optB88-vdW on rev-vdW-DF2 geometries gives an ordered monolayer of the phosphonic acid C4H11O3P (R-PO(OH)2 → RPO3H* + ½ H2, R = butyl) on pristine Ti(0001) (3.37 molecules per nm², 1 per cell) (remark: not checked against measurements; r2SCAN+rVV10's magnetism here may be an artefact; noisy by about 0.05 eV) a substrate workfunction (WF) before SAM deposition of 4.58 eV.
BEEF-vdW on rev-vdW-DF2 geometries gives an ordered monolayer of the sulfonic acid C4H10O3S (R-SO3H → RSO3* + ½ H2, R = butyl) on pristine Ir(111) (3.93 molecules per nm², 1 per cell) (remark: not checked against measurements) a substrate workfunction (WF) before SAM deposition of 5.71 eV.
optB88-vdW on rev-vdW-DF2 geometries predicts that an ordered monolayer of the thiol C18H38S (R-SH → RS* + ½ H2, R = octadecyl) on bare Nb(110) (5.21 molecules per nm², 2 per cell) (remark: not checked against measurements; noisy by about 0.05 eV) has a substrate workfunction (WF) before SAM deposition of 4.70 eV.
optB88-vdW on rev-vdW-DF2 geometries gives an ordered monolayer of the carboxylic acid C5H10O2 (R-COOH → RCOO* + ½ H2, R = butyl) on pristine Al(111) (4.84 molecules per nm², 1 per cell) (remark: not checked against measurements; noisy by about 0.05 eV) a substrate workfunction (WF) before SAM deposition of 4.26 eV.
optB88-vdW on rev-vdW-DF2 geometries gives an ordered monolayer of the amine C4H11N (R-NH2 → RNH2*, R = butyl) on bare (100) surface of ZrN (4.77 molecules per nm², 1 per cell) (remark: not checked against measurements; noisy by about 0.05 eV) a substrate workfunction (WF) before SAM deposition of 2.71 eV.
rev-vdW-DF2 predicts that an ordered monolayer of the thiol C18H38S (R-SH → RS* + H*, R = octadecyl, H* on a surface anion) on bare (110) surface of RuO2 (3.4 molecules per nm², 2 per cell) (remark: not checked against measurements; r2SCAN+rVV10's magnetism here may be an artefact) has a substrate workfunction (WF) before SAM deposition of 5.68 eV.
optB88-vdW on rev-vdW-DF2 geometries predicts that an ordered monolayer of the sulfonic acid C18H38O3S (R-SO3H → RSO3* + ½ H2, R = octadecyl) on pristine Pt(111) (4.28 molecules per nm², 2 per cell) (remark: not checked against measurements; noisy by about 0.05 eV) has a substrate workfunction (WF) before SAM deposition of 5.98 eV.
optB88-vdW on rev-vdW-DF2 geometries gives an ordered monolayer of the phosphonic acid C6H2F5O3P (R-PO(OH)2 → RPO3H* + ½ H2, R = pentafluorophenyl) on pristine Cu(100) (3.94 molecules per nm², 2 per cell) (remark: not checked against measurements; noisy by about 0.05 eV) a substrate workfunction (WF) before SAM deposition of 4.86 eV.
optB88-vdW on rev-vdW-DF2 geometries gives an ordered monolayer of the alkyne C14H26 (R-C≡CH → RCC* + ½ H2, R = dodecyl) on pristine Ta(110) (4.35 molecules per nm², 1 per cell) (remark: not checked against measurements; noisy by about 0.05 eV) a substrate workfunction (WF) before SAM deposition of 4.99 eV.
optB88-vdW on rev-vdW-DF2 geometries gives an ordered monolayer of the carboxylic acid C19H38O2 (R-COOH → RCOO* + ½ H2, R = octadecyl) on bare RuAl(110) (5.32 molecules per nm², 2 per cell) (remark: not checked against measurements; r2SCAN+rVV10's magnetism here may be an artefact; noisy by about 0.05 eV) a substrate workfunction (WF) before SAM deposition of 4.92 eV.
optB88-vdW on rev-vdW-DF2 geometries gives an ordered monolayer of the thiol C11H22S (R-SH → RS* + ½ H2, R = undec-10-enyl) on pristine Co(0001) (5.44 molecules per nm², 2 per cell) (remark: not checked against measurements; noisy by about 0.05 eV) a substrate workfunction (WF) before SAM deposition of 5.24 eV.
optB88-vdW on rev-vdW-DF2 geometries predicts that an ordered monolayer of the alcohol C10H5F17O (R-OH → RO* + ½ H2, R = 1H,1H,2H,2H-perfluorodecyl) on pristine Mo(110) (2.38 molecules per nm², 1 per cell) (remark: not checked against measurements; noisy by about 0.05 eV) has a substrate workfunction (WF) before SAM deposition of 4.85 eV.